Within transition-state theory on rev-vdW-DF2//r2SCAN+rVV10, the reaction O-H* + MoOF4 → O-MoF4(OH)* on hydroxylated ($\bar{1}$11) surface of monoclinic ZrO$_{2}$, with 4.5 bridging OH groups per nm² (in-plane cell area 1.33 nm², pressure of the gas 10 Pa) (remark: this method missed its lab check on sticking probabilities; includes a rearrangement of the surface; other bonds change too; the product can fall back, so it assumes a further step that takes 1 s; with estimated vibrations) is found to have a log10 of the net rate per site in s⁻¹, ignoring competing reactions (150 °C) of -4.2, a log10 of the net rate per site in s⁻¹, ignoring competing reactions (250 °C) of -2.6, a log10 of the net rate per site in s⁻¹, ignoring competing reactions (350 °C) of -2.3 and a log10 of the net rate per site in s⁻¹, ignoring competing reactions (450 °C) of -2.0. Within transition-state theory on rev-vdW-DF2//r2SCAN+rVV10, the reaction Hf(NMe2)4 → C8H23HfN4* + H* (by C-H scission; Hf(NMe2)4 = tetrakis(dimethylamido)hafnium) at a full inhibitor layer of benzotriazole (bound by benzotriazole → C6H4N3* + ½ H2; 4.7 per nm²), less one molecule per cell, on clean Cu(111) surface (in-plane cell area 1.48 nm², pressure of the gas 10 Pa) (remark: not checked against measurements; assumes that the H is carried off; the inhibitors move aside, over an unknown barrier; with estimated vibrations) is found to have a log10 of the net rate per site in s⁻¹, ignoring competing reactions (150 °C) of -18.7, a log10 of the net rate per site in s⁻¹, ignoring competing reactions (250 °C) of -16.1 and a log10 of the net rate per site in s⁻¹, ignoring competing reactions (350 °C) of -14.4. The reaction O-H* + SiMe2(tBu)(NMe2) → O-SiMe2(tBu)* + HNMe2 (SiMe2(tBu)(NMe2) = (tert-butyl)(dimethylamino)dimethylsilane) on a-HfO$_{2}$ with an OH site density of 6.7 sites/nm² (in-plane cell area 1.19 nm², pressure of the gas 10 Pa) was studied in transition-state theory on r2SCAN+rVV10 (remark: this method missed its lab check on sticking probabilities; one patch of a glass that a learned potential made), where its log10 of the net rate per site in s⁻¹, ignoring competing reactions (150 °C) equals -7.6, its log10 of the net rate per site in s⁻¹, ignoring competing reactions (250 °C) equals -6.9, its log10 of the net rate per site in s⁻¹, ignoring competing reactions (350 °C) equals -6.5 and its log10 of the net rate per site in s⁻¹, ignoring competing reactions (450 °C) equals -6.2. The reaction O-[C3H9Si]* + Mo(NMe2)4 → O-Mo(NMe2)3* + [C3H9Si]NMe2 (Mo(NMe2)4 = tetrakis(dimethylamido)molybdenum) at a full inhibitor layer of (dimethylamino)trimethylsilane (bound by SiMe3(NMe2) + H* → SiC3H9* + C2H7N; 2.8 per nm²), less one molecule per cell, on a-SiO$_{2}$ with an OH site density of 4.1 sites/nm² (in-plane cell area 1.45 nm², pressure of the gas 10 Pa) was studied in transition-state theory on r2SCAN+rVV10 (remark: not checked against measurements; from a constrained structure, not a true saddle; one patch of a glass that a learned potential made; the separated products may be too high; the slab has a lower form; with estimated vibrations), where its log10 of the net rate per site in s⁻¹, ignoring competing reactions (150 °C) equals -23.9, its log10 of the net rate per site in s⁻¹, ignoring competing reactions (250 °C) equals -20.3 and its log10 of the net rate per site in s⁻¹, ignoring competing reactions (350 °C) equals -17.8. Within transition-state theory on ωB97M-V//r2SCAN+rVV10, the reaction NH2* + Si(OH)(OtBu)3 → C12H27O4Si* + NH3 (Si(OH)(OtBu)3 = tris(tert-butoxy)(hydroxy)silane) on a-Si$_{3}$N$_{4}$ surface bearing 4.3 NH$_{2}$ groups and 4.3 NH groups per nm² (in-plane cell area 1.16 nm², pressure of the gas 10 Pa) (remark: r2SCAN+rVV10 missed its lab check on sticking probabilities; a lower path may exist; crowded by its periodic images; its edge-sharing tetrahedra may be unusually reactive; one patch of a glass that a learned potential made; the slab has a lower form; with estimated vibrations) is found to have a log10 of the net rate per site in s⁻¹, ignoring competing reactions (150 °C) of -3.0, a log10 of the net rate per site in s⁻¹, ignoring competing reactions (250 °C) of -2.0, a log10 of the net rate per site in s⁻¹, ignoring competing reactions (350 °C) of -2.4 and a log10 of the net rate per site in s⁻¹, ignoring competing reactions (450 °C) of -2.7. Within transition-state theory on rev-vdW-DF2//r2SCAN+rVV10, the reaction [C2H3O2]* + Hf(NMe2)4 → NMe2* + [C2H3O2]Hf(NMe2)3* (Hf(NMe2)4 = tetrakis(dimethylamido)hafnium) at a full inhibitor layer of acetic acid (bound by AcOH + OH* → C2H3O2* + H2O; 5.7 per nm²) on wurtzite CoO(0001) with 5.7 bridging OH per nm² (a model of native cobalt oxide) (in-plane cell area 1.40 nm², pressure of the gas 10 Pa) (remark: not checked against measurements; an unconfirmed saddle; the product can fall back, so it assumes a further step that takes 1 s; this method nearly closes the oxide's gap; with estimated vibrations) is found to have a log10 of the net rate per site in s⁻¹, ignoring competing reactions (150 °C) of -22.6, a log10 of the net rate per site in s⁻¹, ignoring competing reactions (250 °C) of -21.7 and a log10 of the net rate per site in s⁻¹, ignoring competing reactions (350 °C) of -21.2. Within transition-state theory on optB88-vdW//r2SCAN+rVV10, the reaction O-H* + Mo(PhEt)2 → O-Mo(PhEt)(PhEt·H)* (Mo(PhEt)2 = bis(ethylbenzene)molybdenum) at a full inhibitor layer of bis(dimethylamino)dimethylsilane (bound by SiMe2(NMe2)2 + H* → SiC4H12N* + C2H7N; 1.8 per nm²), less one molecule per cell, on a-Al$_{2}$O$_{3}$ with an OH site density of 7.2 sites/nm² (in-plane cell area 1.11 nm², pressure of the gas 10 Pa) (remark: not checked against measurements; an unconfirmed saddle; crowded by its periodic images; one patch of a glass that a learned potential made; the product can fall back, so it assumes a further step that takes 1 s; the slab has a lower form; with estimated vibrations) is found to have a log10 of the net rate per site in s⁻¹, ignoring competing reactions (150 °C) of -14.5, a log10 of the net rate per site in s⁻¹, ignoring competing reactions (250 °C) of -12.2 and a log10 of the net rate per site in s⁻¹, ignoring competing reactions (350 °C) of -12.5. Within transition-state theory on optB88-vdW//r2SCAN+rVV10, the reaction HfCp(NMe2)3 → Hf(C5H5)(NMe2)2* + NMe2* (HfCp(NMe2)3 = (cyclopentadienyl)tris(dimethylamido)hafnium) at a full inhibitor layer of acetic acid (bound by AcOH → C2H3O2* + ½ H2; 7.4 per nm²), less one molecule per cell, on clean W(110) surface (in-plane cell area 1.48 nm², pressure of the gas 10 Pa) (remark: not checked against measurements; from a constrained structure, not a true saddle; the final products' energy is unknown; the inhibitors move aside, over an unknown barrier; with estimated vibrations) is found to have a log10 of the net rate per site in s⁻¹, ignoring competing reactions (150 °C) of -62.0, a log10 of the net rate per site in s⁻¹, ignoring competing reactions (250 °C) of -51.5 and a log10 of the net rate per site in s⁻¹, ignoring competing reactions (350 °C) of -44.3. The reaction Hf(NMe2)4 → Hf(NMe2)3* + NMe2* (Hf(NMe2)4 = tetrakis(dimethylamido)hafnium) at a full inhibitor layer of chlorotrimethylsilane (bound by SiMe3Cl → SiC3H8Cl* + ½ H2; 1.9 per nm²) on clean Ru(0001) surface (in-plane cell area 1.57 nm², pressure of the gas 10 Pa) was studied in transition-state theory on optB88-vdW//r2SCAN+rVV10 (remark: not checked against measurements; an unconfirmed saddle; other bonds change too; the inhibitors move aside, over an unknown barrier; the product can fall back, so it assumes a further step that takes 1 s; with estimated vibrations), where its log10 of the net rate per site in s⁻¹, ignoring competing reactions (150 °C) equals 1.5, its log10 of the net rate per site in s⁻¹, ignoring competing reactions (250 °C) equals -2.6 and its log10 of the net rate per site in s⁻¹, ignoring competing reactions (350 °C) equals -5.4. Within transition-state theory on ωB97M-V//r2SCAN+rVV10, the reaction C3H9Si* + H2O → C3H10OSi + H* at a full inhibitor layer of (dimethylamino)trimethylsilane (bound by SiMe3(NMe2) + H* → SiC3H9* + C2H7N; 3.9 per nm²) on a-Ta$_{2}$O$_{5}$ with an OH site density of 4.7 sites/nm² (in-plane cell area 1.27 nm², pressure of the gas 10 Pa) (remark: r2SCAN+rVV10 missed its lab check on layers' densities and losses; a higher saddle may lie on the way; one patch of a glass that a learned potential made; the loss may only thin the layer; the slab has a lower form; with estimated vibrations) is found to have a log10 of the net rate per site in s⁻¹, ignoring competing reactions (150 °C) of -12.0, a log10 of the net rate per site in s⁻¹, ignoring competing reactions (250 °C) of -9.4, a log10 of the net rate per site in s⁻¹, ignoring competing reactions (350 °C) of -7.7 and a log10 of the net rate per site in s⁻¹, ignoring competing reactions (450 °C) of -6.4. Within transition-state theory on rev-vdW-DF2//r2SCAN+rVV10, the reaction Ge-H* + Ge2H6 → Ge-GeH3* + GeH4 on Si0.5Ge0.5(100)-(2×1), with one H on each dimer atom (1.22 nm² cell, gas at 10 Pa) (remark: this method missed its lab check on sticking probabilities; one random arrangement of the alloy; with estimated vibrations) is found to have a log10 of the net rate per site in s⁻¹, ignoring competing reactions (150 °C) of -19.2, a log10 of the net rate per site in s⁻¹, ignoring competing reactions (250 °C) of -15.4, a log10 of the net rate per site in s⁻¹, ignoring competing reactions (350 °C) of -12.8 and a log10 of the net rate per site in s⁻¹, ignoring competing reactions (450 °C) of -10.9. The reaction [C2H5O]* + Ru(tmm)(CO)3 → [C2H5O]Ru(tmm)(CO)2* + CO (Ru(tmm)(CO)3 = tricarbonyl(trimethylenemethane)ruthenium) at a full inhibitor layer of ethanol (bound by EtOH → C2H5O* + ½ H2; 4.2 per nm²) on bare Pt(111) (1.67 nm² cell, gas at 10 Pa) was studied in transition-state theory on optB88-vdW//r2SCAN+rVV10 (remark: not checked against measurements; an unconfirmed saddle; the reference layer relaxed to a lower form; with estimated vibrations), where its log10 of the net rate per site in s⁻¹, ignoring competing reactions (150 °C) equals -14.0, its log10 of the net rate per site in s⁻¹, ignoring competing reactions (250 °C) equals -11.7 and its log10 of the net rate per site in s⁻¹, ignoring competing reactions (350 °C) equals -10.1. The reaction Mo(NtBu)2(NMe2)2 → Mo(NtBu)2(NMe2)* + NMe2* (Mo(NtBu)2(NMe2)2 = bis(tert-butylimido)bis(dimethylamido)molybdenum) on clean Mo(110) surface (in-plane cell area 1.54 nm², pressure of the gas 10 Pa) was studied in transition-state theory on optB88-vdW//r2SCAN+rVV10 (remark: r2SCAN+rVV10 missed its lab check on sticking probabilities; with estimated vibrations), where its log10 of the net rate per site in s⁻¹, ignoring competing reactions (150 °C) equals 4.1, its log10 of the net rate per site in s⁻¹, ignoring competing reactions (250 °C) equals 4.1, its log10 of the net rate per site in s⁻¹, ignoring competing reactions (350 °C) equals 4.0 and its log10 of the net rate per site in s⁻¹, ignoring competing reactions (450 °C) equals 3.9. The reaction [C4H12NSi]* + Ru(tmm)(CO)3 → [C4H12NSi]Ru(tmm)(CO)2* + CO (Ru(tmm)(CO)3 = tricarbonyl(trimethylenemethane)ruthenium) at a full inhibitor layer of bis(dimethylamino)dimethylsilane (bound by SiMe2(NMe2)2 + H* → SiC4H12N* + C2H7N; 1.9 per nm²), less one molecule per cell, on disordered RuO$_{2}$ layer on Ru(0001), with 3.8 OH per nm² (a model of ruthenium's native oxide) (in-plane cell area 1.57 nm², pressure of the gas 10 Pa) was studied in transition-state theory on optB88-vdW//r2SCAN+rVV10 (remark: not checked against measurements; an unconfirmed saddle; its electronic state is in doubt; one patch of a glass that a learned potential made; the separated products may be too high; with estimated vibrations), where its log10 of the net rate per site in s⁻¹, ignoring competing reactions (150 °C) equals -13.6, its log10 of the net rate per site in s⁻¹, ignoring competing reactions (250 °C) equals -11.2 and its log10 of the net rate per site in s⁻¹, ignoring competing reactions (350 °C) equals -9.6. The reaction MoO2Cl2 → MoO2Cl2* (between the inhibitors) at a full inhibitor layer of aniline (bound by aniline → C6H6N* + ½ H2; 4.5 per nm²) on TiN (100), bare (in-plane cell area 1.78 nm², pressure of the gas 10 Pa) was studied in transition-state theory on rev-vdW-DF2//r2SCAN+rVV10 (remark: not checked against measurements; from a constrained structure, not a true saddle; its electronic state is in doubt; the top may be a constrained point on the way into the layer; with estimated vibrations), where its log10 of the net rate per site in s⁻¹, ignoring competing reactions (250 °C) equals -11.1, its log10 of the net rate per site in s⁻¹, ignoring competing reactions (400 °C) equals -8.7 and its log10 of the net rate per site in s⁻¹, ignoring competing reactions (550 °C) equals -7.2.